Simulation summary

We ran PBEsol on HSE06 geometries on a defect pair of a substitutional iron impurity at the gallium site and a substitutional sulfur impurity at the nitrogen site in hexagonal GaN (charge state 0, S = 2, approximately Cs symmetry) and found that its net spin on all the Fe atoms is 3.32 electrons, its net spin on all the Ga atoms is 0.12 electrons, its net spin on all the N atoms is 0.47 electrons and its net spin on all the S atoms is 0.08 electrons.
When a defect pair of a substitutional iron impurity at the gallium site and a substitutional lithium impurity at the gallium site in beta-Ga$_{2}$O$_{3}$ (space group C2/m) (charge -1, spin 2, on the Ga site with 4 O at a mean 1.84 Å and the Ga site with 6 O at a mean 2.00 Å, about C1 symmetry) is calculated with hybrid DFT (HSE06), the net spin on all the Fe atoms is 3.56 electrons, the net spin on all the Ga atoms is 0.03 electrons, the net spin on all the Li atoms is 0.00 electrons and the net spin on all the O atoms is 0.41 electrons.
When a substitutional iron impurity at the magnesium site in cubic MgO (space group Fm$\bar{3}$m) (charge -1, spin 3/2, about D2h symmetry) is calculated with r²SCAN on HSE06 geometries, the net spin on all the Fe atoms is 2.84 electrons, the net spin on all the Mg atoms is -0.01 electrons and the net spin on all the O atoms is 0.17 electrons.